Calculated properties

amorphous mixed oxide of indium, gallium and zinc in the atomic proportions 1:4:1, Ga atom (bonded to 4 O at 1.82 to 1.89 Å) (the lower in coupling of 2 such), defect-free quenched configuration #3 | r2SCAN (remark: such values missed their lab check; a learned potential made the glass) | quadrupole coupling C_Q of ⁷¹Ga: -17.6 MHz | field-gradient asymmetry η: 0.77
amorphous mixed oxide of indium, gallium and zinc in the atomic proportions 2:3:1, Ga atom (bonded to 4 O; to 5 O without the defect; 3.01 Å from the defect) at an O vacancy (charge +2; the missing O was bonded to 1 In and 2 Ga; nearest metals Ga at 2.0 Å, In at 2.0 Å, Ga at 3.0 Å, Ga at 3.1 Å and Ga at 3.5 Å) | HSE06 on r2SCAN geometries (remark: such values missed their lab check; a learned potential made the glass) | quadrupole coupling C_Q of ⁷¹Ga: -26.8 MHz
amorphous mixed oxide of indium, gallium and zinc in the atomic proportions 3:1:1, Ga atom (bonded to 4 O at 1.82 to 1.88 Å), defect-free quenched configuration #6 | HSE06 on r2SCAN geometries (remark: such values missed their lab check; a learned potential made the glass) | quadrupole coupling C_Q of ⁷¹Ga: -11.3 MHz
In-Ga-O in the amorphous phase (In:Ga at. ratio 1:2), Ga atom (bonded to 4 O; 3.67 Å from the defect) at interstitial H (charge -1; as H on metal; nearest metals Ga at 1.5 Å, In at 2.7 Å, Ga at 2.8 Å, Ga at 3.5 Å and Ga at 3.6 Å) | HSE06 on r2SCAN geometries (remark: such values missed their lab check; a learned potential made the glass; usually not the lowest form at this charge; includes a lasting rearrangement of the glass) | quadrupole coupling C_Q of ⁷¹Ga: -15.0 MHz